Computed values

compound, symmetry, case, method, remark, result, lab value
Co₃Fe₈MnPd₄, #99, -, optB88-vdW, -, density of states within about 0.4 eV of the Fermi level 1.016 states/eV per atom; spin polarisation near the Fermi level -37.88 %; largest spin moment on one atom 2.848 μB, -
IrPt₂Ru₃Sn₃Ti₃, #44, +0.75% [100] uniaxial strain, r²SCAN+D3(BJ)-ATM, "doubtful: the average over energy may be far from the value at the Fermi level itself, and can even change the other way", density of states within about 0.4 eV of the Fermi level 0.322 states/eV per atom, -
C₃H₆N₁₀Te₃, #1, at 2 gigapascals, rVV10, -, density of states within about 0.4 eV of the Fermi level 0.152 states/eV per atom, -
Nb₇Ni, #166, at the lattice parameters of Nb₇Pt, HSEsol, -, density of states within about 0.4 eV of the Fermi level 0.793 states/eV per atom, -
CoNi₃Si₄, #26, -4.5% isotropic strain within the (001) plane, rSCAN, -, density of states within about 0.4 eV of the Fermi level 0.269 states/eV per atom, -
B₂FeTi, #14, -, OFR2, -, density of states within about 0.4 eV of the Fermi level 0.532 states/eV per atom; spin polarisation near the Fermi level -14.18 %; largest spin moment on one atom 1.899 μB, -
CoSe₅Ta, #63, +2.25% [100] uniaxial strain, rev-vdW-DF2, -, density of states within about 0.4 eV of the Fermi level 0.714 states/eV per atom, -
Ag₄MnPd₃, #71, ISPIN = 1, MS1, -, density of states within about 0.4 eV of the Fermi level 1.032 states/eV per atom, -
CoOsZr₂, #166, -, HSE, not the ground state, density of states within about 0.4 eV of the Fermi level 0.401 states/eV per atom; largest spin moment on one atom 1.877 μB, -
B₄Mo₃V, #2, -, GGA-PBEsol, -, density of states within about 0.4 eV of the Fermi level 0.509 states/eV per atom; shear modulus (Hill average) 181.4 GPa; Young's modulus (Hill average) 457.2 GPa; highest zone-centre vibration of the computed cell 765.5 cm⁻¹; energy relative to the Pm order 5.552 meV/atom; Poisson's ratio (Hill average) 0.260, -
Ba₃Nb₂O₉Ti, #164, at 5 gigapascals, vdW-DF-cx, -, density of states within about 0.4 eV of the Fermi level 0.225 states/eV per atom, -
BiCu₄In₃, #25, -, GGA-PBEsol, -, density of states within about 0.4 eV of the Fermi level 0.373 states/eV per atom, -
Pt2Ag5Au5, Pmmm, -2% uniaxial strain along [010], MS-B86bl, -, density of states within about 0.4 eV of the Fermi level 0.388 states/eV per atom, -
Ir7Ge3Si, P-6m2, -, OFR2, -, density of states within about 0.4 eV of the Fermi level 0.547 states/eV per atom, -
CoPd₅, #189, "two-up, one-down spin sequence", TM, -, density of states within about 0.4 eV of the Fermi level 1.339 states/eV per atom; spin polarisation near the Fermi level -14.31 %; largest spin moment on one atom 2.254 μB; energy relative to the parallel start 55.05 meV per Co atom, -
In5Zn, Pmma, on the lattice of Mg5Zn, r²SCAN, -, density of states within about 0.4 eV of the Fermi level 0.425 states/eV per atom, -
Ag₂Sb₄Sr₃Zn₂, #164, -, v2-sregTM, -, density of states within about 0.4 eV of the Fermi level 0.100 states/eV per atom, -
GeNb₄Si₃W₂, #74, -, HISS, -, density of states within about 0.4 eV of the Fermi level 0.426 states/eV per atom, -
Nb2WMoSe8, Pmm2, +2.25% uniaxial strain along [100], GFN1-xTB (tight binding), doubtful: it relaxed to a cell whose proportions differ from the given one's by over 8%, "density of states within about 0.4 eV of the Fermi level 0.568 states/eV per atom; energy relative to the unstrained cell 3.143 meV/atom; uniaxial stress, positive in tension 2.243 GPa", -
L12-ordered CoPt₃, -, AFM ↑↑↓↓, GGA-PBEsol, -, density of states within about 0.4 eV of the Fermi level 1.494 states/eV per atom; largest spin moment on one atom 1.964 μB; energy relative to the parallel start 56.81 meV per Co atom, "CoPt3 (L1_2 ordered, Pm-3m): ordered moment 1.64 μB (for Co, bulk, chemically ordered, polarized neutron scattering)"
Co₃Pu, #166, -, WC, doubtful, density of states within about 0.4 eV of the Fermi level 2.006 states/eV per atom; spin polarisation near the Fermi level 70.45 %; largest spin moment on one atom 4.664 μB, -
CuMg₃RhY₃Zn, #190, -, GAM, -, density of states within about 0.4 eV of the Fermi level 0.713 states/eV per atom, -
C₁₀H₈Br₂F₂Sb₂Ni, #2, -, rVV10, -, density of states within about 0.4 eV of the Fermi level 0.166 states/eV per atom; spin polarisation near the Fermi level -6.98 %; largest spin moment on one atom 0.409 μB, -
W5SiN6, P3m1, -, TASK, -, density of states within about 0.4 eV of the Fermi level 0.460 states/eV per atom, -